wurtzite-structure Al0.67Sc0.33N with 16.7% of its cation sites occupied by Ga ((0001) film at +1% biaxial strain, one quasi-random Al24Sc16Ga8N48 cell, lowest unconstrained path found for polarization reversal in 48 formula units) was studied in r²SCAN (remark: not checked against measurements), where its switching barrier equals 66.8 meV per formula unit.

polar Pca2₁ ZrO2 containing Y on 6.25% of cation sites together with compensating O-site vacancies on 1.56% of O sites ((001) film at -3% biaxial strain, one quasi-random Zr30Y2O63 cell, lowest unconstrained path found for polarization reversal in 32 formula units) was studied in HSE06 on r2SCAN+rVV10 geometries (remark: not checked against measurements; the path passes a structure below both polar states), where its switching barrier equals 34.2 meV per formula unit.

Within HSE06 on r2SCAN+rVV10 geometries, polar Pca2₁ HfO2 containing La on 12.5% of cation sites together with compensating O-site vacancies on 3.12% of O sites (stress-free, one quasi-random Hf28La4O62 cell, uniform polarization reversal with oxygen crossing the cation planes, through Pbcm) (remark: not checked against measurements; includes an atom's hop to another site) is found to have a switching barrier of 200.4 meV per formula unit.

Within r²SCAN, polar orthorhombic (space group No. 29, Pca2_1) ZrO2 containing Mo on 12.5% of cation sites and compensating cation-site vacancies on 6.25% of cation sites (stress-free, one quasi-random Zr26Mo4O64 cell, uniform polarization reversal through the tetragonal structure) (remark: not checked against measurements; the tetragonal structure is distorted) is found to have a switching barrier of 92.5 meV per formula unit, an energy of the reversed state relative to the start, with the dopants left in place of 53.9 meV per formula unit and a spontaneous polarization (half the charge switched along c) of 38.4 μC/cm².

Zn-Ta co-doped wurtzite AlN with 4.17% Zn and 2.08% Ta on the cation sites (stress-free, one quasi-random Al45Zn2TaN48 cell, lowest unconstrained path found for polarization reversal in 48 formula units) was studied in r²SCAN (remark: not checked against measurements), where its switching barrier equals 87.1 meV per formula unit.

Within r²SCAN, the ferroelectric orthorhombic phase of HfO2 with 75% Zr on cation sites, the dopants filling neighbouring cation layers perpendicular to [010] one after another (stress-free, Zr24Hf8O64 cell, uniform polarization reversal with the polar and spacer layers swapping roles) (remark: not checked against measurements; another path to the same state is lower) is found to have a switching barrier of 74.5 meV per formula unit.

Within LDA, polar Pca2₁ ZrO2 containing Bi on 12.5% of cation sites together with compensating O-site vacancies on 3.12% of O sites (stress-free, one quasi-random Zr28Bi4O62 cell, uniform polarization reversal with oxygen crossing the cation planes, through Pbcm) (remark: not checked against measurements) is found to have a switching barrier of 138.0 meV per formula unit, an energy of the reversed state relative to the start, with the dopants left in place of 21.3 meV per formula unit and a spontaneous polarization (half the charge switched along c) of 70.0 μC/cm².

ferroelectric Pca21-phase Hf0.25Zr0.75O2 with uncompensated V_O (3.12% of O sites) (stress-free, one quasi-random Zr24Hf8O62 cell, uniform polarization reversal through the tetragonal structure) was studied in r²SCAN (remark: not checked against measurements), where its switching barrier equals 51.3 meV per formula unit, its energy of the reversed state relative to the start, with the dopants left in place equals 1.1 meV per formula unit and its spontaneous polarization (half the charge switched along c) equals 53.6 μC/cm².

Within r2SCAN+rVV10, polar Pca2₁ HfO2 containing La on 6.25% of cation sites together with compensating O-site vacancies on 1.56% of O sites (stress-free, one quasi-random Hf30La2O63 cell, uniform polarization reversal through the tetragonal structure) (remark: not checked against measurements; the tetragonal structure is distorted) is found to have a switching barrier of 71.4 meV per formula unit, an energy of the reversed state relative to the start, with the dopants left in place of 47.9 meV per formula unit and a spontaneous polarization (half the charge switched along c) of 47.8 μC/cm².

Within GGA-PBEsol, polar orthorhombic (Pca21) HfO2 with Sn on 6.25% of the cation sites and uncompensated vacancies on 3.12% of the O sites (stress-free, one quasi-random Hf30Sn2O62 cell, uniform polarization reversal through the tetragonal structure) (remark: not checked against measurements; the tetragonal structure is distorted) is found to have a switching barrier of 75.6 meV per formula unit, an energy of the reversed state relative to the start, with the dopants left in place of 56.6 meV per formula unit and a spontaneous polarization (half the charge switched along c) of 45.8 μC/cm².

Within r²SCAN, wurtzite-structure ZnO with 33.3% of its cation sites occupied by Ca (stress-free, one quasi-random Zn32Ca16O48 cell, lowest unconstrained path found for polarization reversal in 48 formula units) (remark: not checked against measurements) is found to have a switching barrier of 34.4 meV per formula unit.

Within LDA, wurtzite AlN with Y on 41.7% of the cation sites (stress-free, one quasi-random Al28Y20N48 cell, uniform polarization reversal through the layered hexagonal structure) (remark: not checked against measurements) is found to have a switching barrier of 125.2 meV per formula unit and an energy of the reversed state relative to the start, with the dopants left in place of -9.8 meV per formula unit.